{"compound": "Ag₂Ni₂Sn₃", "space_group": "Amm2, orthorhombic", "method": "DFT-LDA", "formation energy from the elements [eV per atom]": 0.05}
{"compound": "Ba₂CoNPt", "space_group": "P4/mmm, tetragonal", "method": "HSE06 hybrid DFT", "remark": "not the ground state; doubtful", "formation energy from the elements [eV per atom]": -0.37}
{"compound": "Co₆Cu₅Nb", "space_group": "Cmmm, orthorhombic", "method": "r2SCAN meta-GGA", "remark": "doubtful: it relaxed to a cell whose proportions differ from the given one's by over 8%", "formation energy from the elements [eV per atom]": 0.12}
{"compound": "AsN₇Pt₄", "space_group": "R3, rhombohedral", "method": "vdW-DF3-opt2", "remark": "doubtful: it includes the strain energy of another functional's geometry", "formation energy from the elements [eV per atom]": 0.41}